compound & symmetry & system & functional & result & observed \\
\hline
hexagonal Sc$_2$YAlO$_6$ & P$\bar{6}$m2, No. 187 & - & r²SCAN & a 3.471 Å; c-axis length 11.81 Å; mass density 4.066 g/cm3; nearest-neighbor distance averaged over all atoms 2.019 Å & - \\
K2SnBr6 & Fm-3m & at 2 GPa & HSE06@PBE & computed E$_{gap}$ 1.74 eV & - \\
cubic Mg$_7$Ti & Fm$\bar{3}$m, No. 225 & - & EAM (force field) & longitudinal wave speed c$_L$ in a polycrystal 5.989 km/s; aggregate shear-wave velocity V$_S$ 3.139 km/s; Debye characteristic temperature from elastic data 374.6 K & - \\
NbWV2Se8 & P3m1 & at 6 GPa & PBE+D3(BJ) & computed E$_{gap}$ 0.00 eV & - \\
Hf2Ti2N3 & R3m & - & MACE-MPA-0 (machine-learned potential) & softest optical mode frequency at q = 0 (negative if unstable) 82.09 cm^-1 & - \\
orthorhombic SnGeO$_4$ & Cmmm, No. 65 & - & GW (G0W0@PBEsol) & computed E$_{gap}$ 2.67 eV & - \\
orthorhombic CaCl2 & Pnnm & - & GGA-PBEsol & a 6.216 Å; b-axis length 6.421 Å; c-axis length 4.130 Å; mass density 2.236 g/cm3; nearest-neighbor distance averaged over all atoms 2.720 Å & a = 6.24, c = 4.2 Å (on the paper's own axes), density = 2.22 g/cm³ (hydrophilite, synthetic) \\
tetragonal Hf$_3$Ge$_2$ & P4/mbm, No. 127 & - & MACE-MPA-0 (machine-learned potential) & atomic volume 18.7 Å3/atom & - \\
8H-carborundum & - & - & GGA-PBE & a 3.095 Å; c-axis length 20.24 Å; mass density 3.171 g/cm3; nearest-neighbor distance averaged over all atoms 1.895 Å & a = 3.079, c = 20.147 Å (8H, 300 K); SiC (hexagonal or cubic): density = 3.217 g/cm³ \\
orthorhombic YScNi$_2$Ga$_{10}$ & Pmmm, No. 47 & - & LDA & a 4.107 Å; b-axis length 6.543 Å; c-axis length 8.217 Å; mass density 7.134 g/cm3; nearest-neighbor distance averaged over all atoms 2.528 Å & - \\
orthorhombic TiTaCoAl$_3$ & Amm2, No. 38 & under biaxial strain of +0.75% in the (010) plane & WC & computed E$_{gap}$ 0.00 eV & - \\
lead monoselenide & - & two-dimensional (2D) nanosheet & GGA-PBEsol & ionization potential (IP) 4.42 eV & - \\